With optB88-vdW, we obtain for a free-standing 2D crystal of WMo2S3Se3 in Cm, No. 8 (2 layers) a calculated smallest direct gap of 1.459 eV.
With PBE, we obtain for Cu substituting for Ni in NiB in Cmcm (25% Cu) a N(E) within ~0.4 eV of EF of 0.389 states/eV per atom.
With PET-MAD-S 1.6 (machine-learned potential), we obtain for substitutional Si on the Al site (Si_Al) in fluorite-type PtAl2 (1 in 16) an energy of substitution of 0.42 eV.
With r2SCAN, we obtain for substitutional Cd on the Sn site (Cd_Sn) in zeta′-Au5Sn (1 in 4) a lattice parameter along the a axis of 5.100 angstrom, a c lattice constant of 14.63 angstrom, an average distance from the dopant site to its 12 nearest neighbors of 2.945 angstrom and a per-atom volume change ΔV/V0 of -0.538 %.
With PBE, we obtain for NbSi2C3 in Cmc21, No. 36 (remark: doubtful: the cell and its end members may not have kept one structure) a formation energy referenced to the P63mc phases of SiC and NbC of 333.1 meV/atom.
Calculations on the (11-20) surface of PbSnSeTe in R3m (8.7 Å film) with PBEsol yield an electron affinity of 3.90 eV.
With PBEsol, we obtain for the (11-20) surface of Ge7C in P3m1 (7.6 Å film) an ionisation energy of 4.56 eV.
Calculations on H4MnO2Cl2 in C2/m with r2SCAN (remark: not the ground state) yield a largest local spin magnetic moment μ_spin of 4.140 μ_B.
Calculations on the (10-10) surface of HfZrC2 in R-3m (5.7 Å film) with PBE yield a work function Φ of 3.95 eV.
With optB86b-vdW, we obtain for ordered In0.5Ga0.5S0.5Se0.5 in R3m, No. 160 a calculated smallest direct gap of 0.532 eV.
With MACE-MPA-0 (machine-learned potential), we obtain for WIrO4 in Cmmm, No. 65 (remark: doubtful: it relaxed to a cell whose proportions differ from the given one's by over 8%) a Hill shear modulus of 84.31 GPa and an isotropic Young's modulus in the Voigt–Reuss–Hill (VRH) scheme of 225.8 GPa.
With PBEsol, we obtain for the (010) surface plane of NbW3 in Cmmm, No. 65 (9.0 Å film) a surface energy of 3.28 J/m².